Computed values

| Compound | Space group | System | Functional | Average volume per atom [Å³ per atom] |
|---|---|---|---|---|
| intermetallic WPt₄ | I4/m | - | r²SCAN | 15.3 |
| CaCe3S4 | Cmmm | - | PBEsol | 22.2 |
| LaCoInGaBi | Pmmm | 1 + 1 superlattice | HSEsol | 23.1 |
| Cu₃FeSe₂S₂ | Cmm2 | 1 + 1 superlattice | PBEsol | 19.1 |
| K2AlInSb2 | P2/m | 2 + 2 superlattice | HSE06 | 34.9 |
| NbSeS | R3m | 1 + 1 superlattice | HSE06+D3(BJ) | 19.1 |
| YbPtSb | F-43m | - | r²SCAN | 23.6 |
| MoPdPt | Cmme | 2 + 2 superlattice | SG4 | 14.8 |
| intermetallic FeNi₄ | I4/m | - | MACE-MPA-0 (machine-learned potential) | 11.1 |
| intermetallic ScTiAu₂ | Pmm2 | 3 + 3 superlattice | PBEsol | 17.6 |
| titanium aluminum nitride (Ti₂Al₂N) | R3̄m | - | r²SCAN | 14.4 |
| VCoSi2 | P4/nmm | - | HISS | 11.8 |
| molybdenum tungsten oxide (MoWO₆) | P3 | 1 + 1 superlattice | LDA | 11.5 |
| Cu₄SnGeS₆ | P1 | 2 + 2 superlattice | PET-OMat-S+D3(BJ) (machine-learned potential) | 18.8 |
| francium cesium platinum hydride (FrCsPtH₂) | P4/mmm | 2 + 2 superlattice | vdW-DF2 | 29.6 |
| HfZrNi2Si2Ge2 | Pmm2 | 1 + 1 superlattice | r²SCAN+rVV10 | 15.3 |